First-principles data

- α-cristobalite SiO2(101) surface with 4.9 single silanol groups per nm², band of the Hf-O stretch of O bonded to Hf and Y (one mode per cell) at the reacting site after the step Y-O-H* + HfCl4 → Y-O-HfCl3* + HCl (earlier: YCp3 binds at O-H and loses Cp as CpH, then H2O replaces the grafted group's Cp with OH, releasing CpH (twice)), computational cell 1.6 nm² in area: r2SCAN+rVV10 (remark: not checked against measurements; one OH had gained or lost an atom beforehand, which the equation doesn't show; the product may have lower forms) infrared intensity (per cell, field normal to the surface) 110 km/mol
- (0001) face of beta-Si3N4 carrying 6.0 NH2 sites and 6.0 NH sites per nm², band of the wag of NH2 bonded to Hf and Si (the 4th highest in wavenumber of 4 such; one mode per cell) at the reacting site after the step N-H* + HfBr4 → N-HfBr3* + HBr, computational cell 1.5 nm² in area: PBEsol (remark: not checked against measurements; the product may have lower forms; less sure, as it couples to atoms that were held; rough, from few k-points) infrared intensity (per cell, summed over both in-plane directions) 110 km/mol